Calculated properties

- phosphosilicate glass (PSG) with P:Si = 1:8 (Si32P4O74 model), reaction Si-O + H2S → Si-SH + H-O of one molecule with one Si-O bond, product structure from scission of a representative 1.62 Å bond in a 148° Si–O–Si bridge, target Si originally bound to 4 O, departing O to 2 Si: r2SCAN+rVV10 (remark: the glass is a bond-switching model) distance from the attacked Si to the leaving O 3.01 Å, distance from the attacked Si to the molecule's S 2.12 Å, distance from the molecule's S to the transferred H 2.81 Å, distance from the leaving O to the transferred H 0.97 Å
- densified SiO2 glass, reaction Si-O + HCl → Si-Cl + H-O of one molecule with one Si-O bond, unreacted molecule beside one Si–O bond (1.64 Å, chosen for a low saddle-point energy), Si under attack 4-fold coordinated by O, leaving O 2-fold by Si at 133° to the bond: r2SCAN+rVV10 (remark: the glass is a bond-switching model) distance from the attacked Si to the leaving O 1.66 Å, distance from the attacked Si to the molecule's Cl 3.16 Å, distance from the molecule's Cl to the transferred H 1.29 Å, distance from the leaving O to the transferred H 1.87 Å
- amorphous SiOCN with 11% H (modelled as Si40O40N18C10H14), reaction Si-O + HCl → Si-Cl + H-O of one molecule with one Si-O bond, at one 1.66 Å bond picked as typical, with the attacked Si bonded to 2 O, 1 N and 1 C, and the leaving O to 2 Si at an angle of 120° to the bond, at the transition state: r2SCAN+rVV10 (remark: the glass is a bond-switching model; the highest of 2 saddles) distance from the attacked Si to the leaving O 2.75 Å, distance from the attacked Si to the molecule's Cl 2.08 Å, distance from the molecule's Cl to the transferred H 2.90 Å, distance from the leaving O to the transferred H 0.97 Å
- porous OSG (SiCOH) with CH3/Si = 2/3 (Si27C18O45H54 cell), reaction Si-O + CH3OH → Si-OCH3 + H-O of one molecule with one Si-O bond, once the molecule has reacted with one 1.61 Å bond between the attacked Si (bonded to 4 O) and the leaving O (bonded to 2 Si, bond angle 148°), selected for its low transition state: r2SCAN+rVV10 (remark: the glass is a bond-switching model) distance from the attacked Si to the leaving O 3.00 Å, distance from the attacked Si to the molecule's O 1.65 Å, distance from the molecule's O to the transferred H 1.77 Å, distance from the leaving O to the transferred H 0.98 Å
- amorphous La2Si2O7, reaction Si-O + HBr → Si-Br + H-O of one molecule with one Si-O bond, at one 1.68 Å bond picked for a low transition state, with the attacked Si bonded to 4 O, and the leaving O to 2 Si and 1 La at angles of 115° and 122° to the bond, in the product: r2SCAN+rVV10 (remark: a learned potential made the glass; other bonds change too; the molecule splits at another bond first) distance from the attacked Si to the leaving O 3.31 Å, distance from the attacked Si to the molecule's Br 2.27 Å, distance from the molecule's Br to the transferred H 2.85 Å, distance from the leaving O to the transferred H 1.01 Å
- OSG (SiCOH) with one methyl group per Si atom (modeled as Si22C22O33H66), reaction Si-O + H2S → Si-SH + H-O of one molecule with one Si-O bond, local environment of one bond selected as typical: 1.61 Å long, 3 O and 1 C on the attacked Si, 2 Si on the outgoing O, whose other bond lies at 149° to it, in the pre-reaction complex: r2SCAN+rVV10 (remark: the glass is a bond-switching model) distance from the attacked Si to the leaving O 1.61 Å, distance from the attacked Si to the molecule's S 4.69 Å, distance from the molecule's S to the transferred H 1.34 Å, distance from the leaving O to the transferred H 4.62 Å
- a-TiSi2O6, reaction Si-O + NH3 → Si-NH2 + H-O of one molecule with one Si-O bond, at one 1.61 Å bond picked for a low product, with the attacked Si bonded to 4 O, and the leaving O to 1 Si and 1 Ti at an angle of 159° to the bond, with the molecule beside it, before it reacts: r2SCAN+rVV10 (remark: a learned potential made the glass; other bonds change too) distance from the attacked Si to the leaving O 1.82 Å, distance from the attacked Si to the molecule's N 1.88 Å, distance from the molecule's N to the transferred H 1.03 Å, distance from the leaving O to the transferred H 2.67 Å
- a-MgSiO3, reaction Si-O + H2 → Si-H + H-O of one molecule with one Si-O bond, at one 1.62 Å bond picked for a low product, with the attacked Si bonded to 4 O, and the leaving O to 1 Si and 2 Mg at angles of 91° and 170° to the bond, with the molecule beside it, before it reacts: r2SCAN+rVV10 (remark: a learned potential made the glass; other bonds change too) distance from the attacked Si to the leaving O 1.64 Å, distance from the attacked Si to the molecule's attacking H 3.63 Å, distance from the molecule's attacking H to the transferred H 0.75 Å, distance from the leaving O to the transferred H 2.16 Å
- organosilicate glass (SiCOH) with CH3/Si = 1/3 (Si30C10O55H30 model), reaction Si-O + HBr → Si-Br + H-O of one molecule with one Si-O bond, at one 1.63 Å bond picked for a low product, with the attacked Si bonded to 3 O and 1 C, and the leaving O to 2 Si at an angle of 151° to the bond, in the product: r2SCAN+rVV10 (remark: the glass is a bond-switching model) distance from the attacked Si to the leaving O 4.24 Å, distance from the attacked Si to the molecule's Br 2.24 Å, distance from the molecule's Br to the transferred H 2.50 Å, distance from the leaving O to the transferred H 0.97 Å